Computed values

[RPBE ΔSCF on r²SCAN+rVV10 geometries] bare C54-TiSi2(001), surface Ti atom (bonded to 2 H and 7 Si; level with the adsorbate-free surface's top heavy atom) beside intact adsorbed trisilylamine, coverage 0.64 per nm² (remark: its lab check passed, but had no case like this; the thin slab distorts; the surface is metastable, as it has a lower form; at best metastable, as a reacted form is lower; a bond of the surface opens): Ti 2p3/2 chemical shift referenced to the substrate's own Ti 2p3/2 line = 0.56 eV
[rev-vdW-DF2//r²SCAN+rVV10] a-Al₂O₃ with an OH site density of 7.2 sites/nm², reaction [C5H9O2]* + MoCl5 → Cl* + [C5H9O2]MoCl4 at a full inhibitor layer of pivalic acid (bound by tBuCOOH + OH* → C5H9O2* + H2O; 3.6 per nm²), less one molecule per cell,, 1.11 nm² surface unit cell (remark: not checked against measurements; one patch of a glass that a learned potential made; the slab has a lower form): E(separated products) − E(separated reactants) = 0.03 eV
[rev-vdW-DF2] BH₃ on Ru(0001): ΔE_ZPE,ads = 0.04 eV, net Bader charge of the adsorbate = -0.28 e, ΔWF on adsorption, 1.02 nm² per adsorbate = -0.19 eV, highest harmonic vibrational frequency of the adsorbate = 1837 1/cm
[r²SCAN ΔSCF on HSE06 geometries] Al₀.₂₅Ga₀.₇₅N(0001)–Al₂O₃ interface structure, O atom (bonded to 1 Al at 1.87 Å and 2 Ga at 1.96 to 2.01 Å; 0.1 Å from the defect's centre; 1.5 Å into the Al0.25Ga0.75N from the interface at the Ga face (0001) of Al0.25Ga0.75N) at an N vacancy (charge +1; 1.5 Å into the Al0.25Ga0.75N from the interface at the Ga face (0001) of Al0.25Ga0.75N) in a stack (remark: atoms' shifts narrowly missed their lab check; one small model of the interface; the glass has partly ordered; includes a wider rearrangement of the stack; atoms move off their sites; includes this model's interface dipole): O 1s core-level shift with respect to the mean binding energy in the interior of a-Al₂O₃ without the defect = 0.53 eV
[HSE06-D3(BJ)//r²SCAN+rVV10] clean AlN (112̄0), reaction NH3(g) → NH2* + H* (dissociative adsorption; NH2 goes to the Al atom and H to the N atom) at two bonded surface atoms (bare Al and bare N), surface cell area 1.07 nm² (remark: r2SCAN+rVV10 missed its lab check on barriers): energy barrier measured from the adsorbed state = 1.32 eV, transition-state energy relative to the separated reactants = -0.69 eV, activation energy of the reverse reaction = 0.93 eV
[r²SCAN-D4//ωB97X-D3(BJ)] gas-phase dissociative ionization e⁻ + MgHEt → MgEt⁺ + H + 2 e⁻ (remark: not checked against measurements): 0 K thermochemical threshold energy = 9.32 eV
[r²SCAN + T-matrix and Boltzmann transport] hexagonal gallium nitride, magnesium interstitial defect, q = +2, defect density 1×10²⁰ cm⁻³, without phonon-carrier scattering, orientational average (remark: this method missed its lab check on dopants that give free carriers; the defect's scattering is probably a little low): κ_ph at 300 K for a 20 nm phonon-boundary scattering length = 14.1 W m⁻¹ K⁻¹, κ_ph at 300 K for a 100 nm phonon-boundary scattering length = 28.8 W m⁻¹ K⁻¹, κ_ph at 300 K for a 1000 nm phonon-boundary scattering length = 60.4 W m⁻¹ K⁻¹
[optB88-vdW//rev-vdW-DF2] dissociation of adsorbed CH₃CH₂CH₃ into adsorbed CH₃CH₂CH₂ and H on the N/Ti-terminated TiN(100) surface (remark: not checked against measurements): Δ_rE for separately adsorbed species = 0.99 eV
[transition-state theory on r²SCAN+rVV10] single Cu adatom at a close-packed step on Cu(100) with Sn in every other edge site (remark: this method missed its lab check on barriers; the adatom is metastable, as it's lower once it enters or rearranges the surface; the added element's arrangement is assumed): Γ_hop per path on the terrace at 25 °C = 120 s⁻¹, Γ_hop per path on the terrace at 100 °C = 15000 s⁻¹, Γ_hop per path on the terrace at 250 °C = 3.8e+06 s⁻¹, Γ_hop per path on the terrace at 400 °C = 8.1e+07 s⁻¹
[r2SCAN] amorphous multicomponent oxide with In, Ga and Zn cations in a mole ratio of 2:2:1, Zn atom (bonded to 4 O; 3.67 Å from the defect) at interstitial H (charge -1; as H on metal; nearest metals In at 1.8 Å, In at 2.1 Å, Ga at 3.3 Å, Zn at 3.4 Å and In at 3.6 Å) (remark: not checked against measurements; a learned potential made the glass; usually not the lowest form at this charge; without the cell's charged background, about 0.2 eV higher per unit of positive charge; with the core hole its sign may differ): initial-state contribution to the Zn 1s binding energy shift from the average over Zn atoms in the defect-free film = -0.12 eV, Zn 1s binding energy shift in the initial-state approximation, relative to the same atom without the defect = -0.02 eV
[LC-ωPBE-D3(BJ)/SMD//B3LYP-D4 with no outer waters] aqueous conversion of [Ga(OH)3(H2O)2] (trigonal bipyramidal, singlet) to [Ga(OH)3(H2O)] (tetrahedral, singlet), water gained or lost referenced to the liquid (remark: not checked against measurements): ΔG°(25 °C) = -14.0 kJ mol⁻¹
[rev-vdW-DF2//r²SCAN+rVV10] HF(ads) on bare α-phase MoO₃(010), coverage 0.77 × 10¹⁴ cm⁻², molecular state (remark: not checked against measurements): adsorbate binding energy E_b (more negative = stronger binding) = -0.19 eV